Q: What does r2SCAN+rVV10 give for TiMo2ReS8 (P3m1)?
A: The calculated E_gap is 0.0 eV.

Task: estimate the PBE result for In4AsN3 (P-43m) (uniaxial strain ε = +2.25% along [111]) (remark: without LO-TO splitting).
Answer: ω_max(Γ) 448 cm⁻¹

Task: estimate the MACE-MPA-0 (machine-learned potential) result for LiPtGaCl6 (P-31c).
Answer: lowest zone-centre optic mode frequency (negative when imaginary) -119.6 cm⁻¹

Q: What does GLLB-SC give for cubic perovskite PbSnO3 (Pm-3m) (remark: doubtful)?
A: The directionally averaged hole effective mass (harmonic mean) is 0.922 m0.

Task: estimate the PET-OMat-S (machine-learned potential) result for lanthanum aluminum germanide (LaAlGe) (I41md) (uniaxial strain ε = +1.5% along [110]).
Answer: strain energy 1.993 meV atom⁻¹ and uniaxial stress (tension positive) 1.733 GPa

Task: estimate the PBE result for Cd8S2Se3Te3 (Pmm2).
Answer: cell volume per atom 27 Å^3/atom

Task: estimate the PBE+SOC result for gallium(III) phosphide (GaP) (R-3m).
Answer: relative energy vs. the sphalerite-type polymorph 125.7 meV atom⁻¹

Q: What does PBE give for InGaAlAs3 (P3m1)?
A: The calculated density is 4.718 g cm⁻³, the mean NN distance is 2.518 Å, the length of lattice vector a is 4.153 Å, the lattice constant c is 20.56 Å and the As-site bond length averaged over the 4 nearest neighbours is 2.554 Å.

Q: What does LDA give for a 2D form of InGe2SbS5 (under an in-plane biaxial strain of +3.6%) (remark: doubtful)?
A: The electron affinity is 5.4 eV.

Task: estimate the MACE-MPA-0 (machine-learned potential) result for Cd3Mn2Te5 (R-3m) (remark: not the ground state).
Answer: lowest zone-centre optic mode frequency (negative when imaginary) 13.05 cm⁻¹

Q: What does SevenNet-l3i5 (machine-learned potential) give for MnFe2Pt4Ni5 (Pmm2) (+2% equibiaxial strain in (100), other strain components zero)?
A: The strain energy is 10.37 meV atom⁻¹ and the average in-plane normal stress (+ tensile, − compressive) is 6.421 GPa.

Q: What does PBE give for Cu3In2AlO6 (C2/m) (uniaxial strain ε = +1.5% along [001])?
A: The cell volume per atom is 13 Å^3/atom.

Q: What does PBEsol give for Nb2TiVO8 (Cm) (uniaxial strain ε = +1.5% along [010])?
A: The largest V–ligand distance in the first coordination shell is 2.182 Å and the mean transverse normal strain is -0.604 %.

Task: estimate the PBE result for SmPd2Ga2 (I4/mmm) (-2.4% [100] uniaxial strain, lateral dimensions fixed).
Answer: magnetic moment per atom 1.2 Bohr magnetons per atom

Q: What does r2SCAN+D3(BJ) give for Sn2GeSe6 (P-31m)?
A: The length of lattice vector a is 6.497 Å, the lattice constant c is 6.217 Å, the calculated density is 5.728 g cm⁻³, the mean NN distance is 2.607 Å, the shortest Sn–X distance (X in the first shell) is 2.701 Å and the largest Sn–ligand distance in the first coordination shell is 2.701 Å.

Task: estimate the PBE result for RuGeO4 (Cmmm).
Answer: cell volume per atom 10 Å^3/atom

Q: What does PBE give for a 2D form of molybdenum(IV) sulfide (MoS2) (-1% uniaxial strain along the shortest lattice vector)?
A: The mean NN distance is 2.408 Å, the separation of the outermost nuclei along the surface normal is 3.134 Å, the shortest S–X distance (X in the first shell) is 2.408 Å, the largest S–ligand distance in the first coordination shell is 2.416 Å and the in-plane lateral strain is 0.243 %.

Task: estimate the PBEsol result for tetragonal potassium hydrogen fluoride (uniaxial strain ε = -0.75% along [110]).
Answer: strain energy 0.246 meV atom⁻¹ and uniaxial stress (tension positive) -0.418 GPa

Task: estimate the PBE result for half-Heusler TaFeSb (F-43m) (-3% uniaxial strain along [110]).
Answer: cell volume per atom 17 Å^3/atom

Task: estimate the PBE result for tantalum(V) oxide (Ta2O5) (Pmm2).
Answer: E_form -2.9 eV atom⁻¹
As measured, Ta2O5 (phase not stated) has a formation enthalpy of -2090 kJ/mol (298 K).

Task: estimate the LDA result for Pb2GeSn (P-4m2).
Answer: cell volume per atom 33 Å^3/atom

Task: estimate the Tersoff (force field) result for a 2D form of boron nitride (BN) (under an in-plane biaxial strain of +2%).
Answer: strain energy 23.18 meV atom⁻¹ and avg. in-plane σ_2D (tension > 0) 6.554 N/m

Task: estimate the PBEsol result for xenotime-type lutetium orthophosphate.
Answer: conduction-band effective mass 0.47 m0

Task: estimate the PBEsol result for MoGeSi (Cmcm) (shear strain of +3.38% between the [100] and [010] directions).
Answer: DOS near E_F (about ±0.2 eV) 0.130 states/eV per atom, strain energy 8.849 meV atom⁻¹ and stress in shear 5.931 GPa

Q: What does PBE give for W2Hf2S7Se (Pm)?
A: The DOS near E_F (about ±0.4 eV) is 0.517 states/eV per atom.

Q: What does LDA give for Zn3Bi2S2Cl8 (C2/m) (remark: doubtful)?
A: The conduction-band effective mass is 0.65 m0.

Task: estimate the PBE result for Ga3Al2N2As3 (R3m).
Answer: length of lattice vector a 3.709 Å, lattice constant c 46.22 Å, calculated density 4.668 g cm⁻³, mean NN distance 2.194 Å, shortest Al–X distance (X in the first shell) 2.190 Å and largest Al–ligand distance in the first coordination shell 2.452 Å

Task: estimate the PBEsol result for Ru3RhAl4 (P4/mmm) (33% unlike-species pairs, P4/mmm ordering).
Answer: cell volume per atom 13 Å^3/atom

Q: What does PBE give for B20 CoSi (P213) (-1% uniaxial strain along [001])?
A: The calculated E_gap is 0.0 eV.

Q: What does RPBE give for BaSnTi2O6 (Amm2) (remark: doubtful: it relaxed to a cell whose proportions differ from the given one's by over 8%)?
A: The directionally averaged hole effective mass (harmonic mean) is 1.578 m0.

Q: What does PBE give for zinc silicon nitride (ZnSiN2) (R3m) (uniaxial strain ε = -2.25% along [11-20])?
A: The lowest zone-centre optic mode frequency (negative when imaginary) is 153.6 cm⁻¹.

Q: What does PBE give for TiTaNi4 (F-43m)?
A: The DOS near E_F (about ±0.2 eV) is 1.344 states/eV per atom, the degree of spin polarisation around E_F is 19.34 % and the maximum spin magnetic moment on a single atom is 0.284 μB.